Formula, System, Functional, Shortest Fe-C distance (center to ligand) [Å], Longest Fe-C distance (center to ligand) [Å], Smallest C-Fe-C angle [degrees], Largest C-Fe-C angle [degrees], Smallest C-Fe-Cp angle [degrees], Largest C-Fe-Cp angle [degrees]
gaseous FeCpMe(CO)2⁻, "doublet, anion of: dicarbonyl(cyclopentadienyl)(methyl)iron", ωB97X-D3(BJ), 1.749, 2.350, 88, 96, 121, 127